r²SCAN+rVV10 gives cubic NaSbF6 (sodium antimony hexafluoride) in Fm-3m, #225 a net magnetic moment μ of 0.00 Bohr magnetons per atom.
r2SCAN predicts that a neutral O vacancy (VO) in tetragonal Sr3GeO5 in I4cm, #108 (O-rich) has a formation energy of 4.01 eV.
HSE06 gives orthorhombic LaMgGa3O7 in Cmm2, #35 a calculated energy band gap of 4.67 eV.
r2SCAN predicts that orthorhombic Tb2AlTe in Cmcm, #63 has a D_calc of 7.16 g cm⁻³, an E_compound − E_competing phases of -16 meV per atom and a total DOS at the Fermi energy of 0.60 per eV per atom.
r2SCAN predicts that orthorhombic DyMnOs in Cmcm, #63 has a D_calc of 12.65 g cm⁻³, an E_compound − E_competing phases of -49 meV per atom and a total DOS at the Fermi energy of 0.81 per eV per atom.
r2SCAN gives the (110) surface of τ-Ti3Ni20B6 (no spin) a surface energy of 2.71 J m⁻².
r2SCAN gives a neutral Pd vacancy (VPd) in tetragonal LaHfPd6 in P4/mmm, #123 (Pd-rich) a formation energy of 1.27 eV.
r2SCAN gives Nb3AlC2 in P63/mmc an elongation of the equilibrium crystal habit of 1.19, a flatness of the equilibrium crystal shape of 1, a Wulff area fraction of the main facet family of 41.8 %, an area-weighted mean surface energy from the Wulff construction of 2.33 J m⁻², a formation energy at a particle size of 5 nm of -0.388 eV/atom and a sphericity (Wulff construction) of 0.93.
r²SCAN+rVV10 gives tetragonal SrAg2BiSb in P4/nmm, #129 an atomic volume of 26.8 Å³ per atom.
r2SCAN predicts that monoclinic Pd4Au3Al in C2/m, #12 has a bulk modulus B_0 of 166 GPa.
r²SCAN+rVV10 gives rhombohedral SnSb3 in R-3m, #166 an atomic volume of 29.9 Å³ per atom.
r2SCAN gives the (20-3) surface of monoclinic Ag16In15GaSe16S16 in C2, #5 a surface energy of 0.40 J m⁻².
HSE06 predicts that triclinic PrZr6Sb7O24 in P1, #1 (remark: or more, without spin-orbit coupling) has a HSE06 conduction-band effective mass in the heavy-mass direction of 50 m0.
r2SCAN predicts that defect chalcopyrite cadmium indium telluride has a shear modulus of elasticity of 14 GPa and an elastic modulus (E) of 35 GPa.
r²SCAN+rVV10 predicts that Th5Bi3 in P63/mcm has an E_form of -0.52 eV/atom.
r²SCAN with the RPA's correction gives gamma′-trinickel aluminide a RPA-corrected average energy of a set of vacancies of 1.82 eV.
r2SCAN gives Co2FePb in Fm-3m an E_form of 0.29 eV/atom.
r2SCAN predicts that TbNi2Zn9 in I41/amd has an atomic volume of 14.5 Å³ per atom.
r2SCAN predicts that the (100) surface of cubic Ta4C3N in Pm-3m, #221 (remark: on the Ta2CN side of (100), with the saddle 0.26 eV below the gas) has a r2SCAN H2O(g) dissociative chemisorption barrier of 0.00 eV.
r²SCAN+U, scaled to measurement gives trigonal CaZrTeO6 in P312, #149 a photoluminescence (PL) emission energy of divalent manganese from r2SCAN with a Hubbard U correction of 2.41 eV.
r²SCAN+rVV10 gives trigonal Er2SiBr2 in P-3m1, #164 an atomic volume of 27.6 Å³ per atom.
r2SCAN gives cubic Sc3TlB in Pm-3m, #221 a shear modulus of elasticity of 61 GPa and an elastic modulus (E) of 147 GPa.
r²SCAN+rVV10 gives zinc-blende ZnS in F-43m a net magnetic moment μ of 0.00 Bohr magnetons per atom.
r2SCAN predicts that the (241) surface of monoclinic Dy2MoO6 (dysprosium oxymolybdate) in C2/c, #15 has a surface energy of 1.02 J m⁻².
r²SCAN, against HSE06's band edges predicts that Sn on Be's site in zinc-blende BeS in F-43m has a donor level below the CBM of 1.33 eV and a depth of the defect's deepest level from the nearer band edge of 1.95 eV.
r2SCAN predicts that monoclinic Sr2AuGe2 in C2/m, #12 has an atomic volume of 26.6 Å³ per atom.
r²SCAN+rVV10 gives monoclinic ScIn2S4 in C2/m, #12 an E_form of -1.21 eV/atom.
r2SCAN gives monoclinic SrWN3 in P21/c, #14 an atomic volume of 14.9 Å³ per atom.
r2SCAN predicts that orthorhombic LaCoAl3Si in Pmma, #51 (remark: the magnetic order is undecided) has a maximum magnetic moment on an individual atom of 0.33 μB, a saturation magnetization of 0.06 T, an absolute value of the spin polarization at E_F of 22 % and an energetic preference for ferromagnetism over the lowest-lying alternative ordering of 3 meV per magnetic atom.
BEEF-vdW, on RPBE's structures gives the (10-1) surface of monoclinic HfZr2C2 in C2/c, #15 (slab: large) a BEEF-vdW-computed energy of adsorption for CO of -3.65 eV.
r2SCAN gives hexagonal DyCdIn in P-62m, #189 an atomic volume of 24.7 Å³ per atom.
G0W0@r²SCAN, with the vacuum from r²SCAN gives the (001) surface of orthorhombic lead(II) zirconate a quasiparticle ionisation energy (IE) from G_0W_0 of 6.05 eV and a G0W0 electron affinity of 1.84 eV.